{"formula": "ScZn2", "sg": "I41/amd", "xc": "PET-OMat-S (machine-learned potential)", "enthalpy of formation [eV per atom]": -0.25}
{"formula": "(010) VWSi₄ surface", "sg": "Cmmm", "case": "11.7 Å thick layer", "xc": "PBE+rVV10L", "average DOS within approximately ±0.2 eV of the Fermi level [states/eV per atom]": 0.590}
{"formula": "sodium lanthanum titanate (NaLaTi₂O₆)", "sg": "I-42m", "case": "(100) surface plane, 5.5 Å thick layer", "xc": "PBEsol+U", "ionization energy [eV]": 5.36}
{"formula": "(110) SnGe surface", "sg": "F-43m", "case": "8.6 Å thick hydrogen-passivated film", "xc": "PET-OMat-S (machine-learned potential)", "surface formation energy with respect to the bulk and H₂ molecules [J/m2]": 0.340}
{"formula": "Y₂Sc₃AlIn₂N₈", "sg": "Pmm2", "xc": "DFT-r2SCAN", "volume per atom [Å3/atom]": 12.2}
{"formula": "Li₂CdSnGe₂", "sg": "R3m", "xc": "DFT-PBEsol", "unit-cell edge length a [Å]": 4.451, "cell length c [Å]": 21.80}
{"formula": "ScF3", "sg": "R-3c", "xc": "DFT-PBE", "mean Sc–neighbor distance (6 nearest neighbors) [Å]": 2.029}
{"formula": "TiIrSi₂", "case": "(100)-oriented slab, thickness ≈ 8 Å, indices referred to the ordered cell", "xc": "DFT-PBE", "average DOS within approximately ±0.2 eV of the Fermi level [states/eV per atom]": 0.571}
{"formula": "lead(II) zirconate (PbZrO₃)", "sg": "P4mm", "xc": "PBEsol0", "computed energy band gap [eV]": 3.82}
{"formula": "Co₃NiSi₈", "sg": "C2/m", "case": "point defect v_Co⁰ (site 1 of 2), 36-atom cell, μ_i = μ_i(pure element)", "xc": "DFT (LDA)", "remark": "doubtful: it includes the strain energy of another functional's geometry", "defect formation energy [eV]": 2.87}
{"formula": "HfZrS₃Se", "sg": "Pm", "xc": "PET-MAD-S 1.6+D3(BJ) (machine-learned potential)", "polycrystalline shear modulus in the Voigt-Reuss-Hill approximation [GPa]": 22.30, "VRH-averaged elastic modulus E [GPa]": 55.13}
{"formula": "Sn3PbSe4", "sg": "Pm-3m", "xc": "DFT-PBEsol", "remark": "doubtful: it includes the strain energy of another functional's geometry", "ΔH_mix relative to PbSe (Fm-3m) and SnSe (Fm-3m) [meV atom⁻¹]": 6.043}